Simulation summary

| crystal | symmetry | system | method | remark | isotropic ⁹¹Zr HFCC [MHz] |
|---|---|---|---|---|---|
| monoclinic zirconia | P21/c, #14 | substitutional Ba impurity at the Zr site, charge -1, spin 1/2, about C1 symmetry, nucleus: Zr with 7 O at 2.02 to 2.35 Å, 2.14 Å from the atom with the most spin | PBEsol on HSE06 geometries | this charge is never the stable one; the isotropic part is numerically unsure by about 3 MHz; the isotropic part lacks core polarization | 1.97 |
| HfZrO4 (HZO) | Pc, #7 | substitutional Ga impurity at the Hf site next to a vacant O site, polar orthorhombic phase, Hf and Zr in alternate (001) planes, charge +2, spin 1/2, on the O site with 2 Hf and 1 Zr at a mean 2.11 Å, about C1 symmetry, nucleus: Zr with 7 O at 2.02 to 2.32 Å, 2.32 Å from the atom with the most spin | DD-PBE0 on HSE06 geometries | the isotropic part is numerically unsure by about 3 MHz; the isotropic part lacks core polarization | 8.95 |